Calculated properties

## Si₀.₅Ge₀.₅(100)-(2×1):Cl (one Cl per dimer atom), etch step (*Ge)2SiCl2 + HCl(g) → (*Ge)SiCl3 + *GeH (HCl breaking the Si-Ge back bond; once the site has reacted with 1 HCl), at the Si that starts bonded to Cl at 2.05, Cl at 2.07, Ge at 2.40 and Ge at 2.41 Å, whose 2.41 Å bond breaks, 1.22 nm² cell
transition-state theory on HSE06-D3(BJ)//r2SCAN+rVV10 with a ωB97M-V cluster correction results
remark: r2SCAN+rVV10 missed its lab check on barriers; includes the strain of a crowded layer; one random arrangement of the alloy
log10 of the rate of crossing the barrier in s⁻¹ (from the gas at 1 Torr, per free site, 25 °C): -27.4
log10 of the rate of crossing the barrier in s⁻¹ (from the gas at 1 Torr, per free site, 250 °C): -14.6
log10 of the rate of crossing the barrier in s⁻¹ (from the gas at 1 Torr, per free site, 600 °C): -7.7
log10 of the rate constant of crossing the barrier in s⁻¹ (from the adsorbed state, 25 °C): -21.6
log10 of the rate constant of crossing the barrier in s⁻¹ (from the adsorbed state, 250 °C): -7.9

## a-SiO₂ with 4.1 OH/nm², etch step (*O)2SiF2 + HF(g) → (*O)SiF3 + *OH (HF breaking the Si-O back bond; once the site has reacted with 1 HF), at a site where one Si atom starts bonded to F at 1.57, F at 1.57, O at 1.61, O at 1.61 Å, 1.45 nm² cell
transition-state theory on HSE06-D3(BJ)//r2SCAN+rVV10 results
remark: r2SCAN+rVV10 missed its lab check on barriers; one patch of a glass that a learned potential made; one site of one small amorphous model; the surface is metastable, as it has a lower form
log10 of the rate of crossing the barrier in s⁻¹ (from the gas at 1 Torr, per free site, 250 °C): -6.0
log10 of the rate of crossing the barrier in s⁻¹ (from the gas at 1 Torr, per free site, 600 °C): -2.6
log10 of the rate constant of crossing the barrier in s⁻¹ (from the adsorbed state, 25 °C): -12.5
log10 of the rate constant of crossing the barrier in s⁻¹ (from the adsorbed state, 250 °C): -1.8
log10 of the rate constant of crossing the barrier in s⁻¹ (from the adsorbed state, 600 °C): 3.9

## otherwise H-covered Si(110), reaction SiH3CH3(g) → SiH3* + CH3* (dissociative adsorption) at two bonded surface atoms (bare Si and bare Si), 1.25 nm² cell
transition-state theory on HSE06-D3(BJ)//r2SCAN+rVV10 results
remark: r2SCAN+rVV10 missed its lab check on barriers
log10 of the rate of crossing the barrier in s⁻¹ (from the gas at 1 Torr, per free site, 400 °C): -4.0
log10 of the rate of crossing the barrier in s⁻¹ (from the gas at 1 Torr, per free site, 600 °C): -2.7
log10 of the rate of crossing the barrier in s⁻¹ (from the gas at 1 Torr, per free site, 800 °C): -1.9
log10 of the rate of crossing the barrier in s⁻¹ (from the gas at 1 Torr, per free site, 1000 °C): -1.2
log10 of the rate constant of crossing the barrier in s⁻¹ (from the adsorbed state, 400 °C): 2.8
log10 of the rate constant of crossing the barrier in s⁻¹ (from the adsorbed state, 600 °C): 4.9